Compound	Space group	Case	Functional	Remark	Spin density integrated over the atom's Voronoi cell [electrons]
diamond cubic silicon	Fd-3m	(V_Si + Al_Si) complex, charge 0, spin 1/2, about C2h symmetry, nucleus: Si with 3 Si at 2.35 to 2.40 Å and 1 Al at 2.78 Å, 3.69 Å from the atom with the most spin, mean of 4 alike	r2SCAN on HSE06 geometries	sensitive to the k-mesh	0.054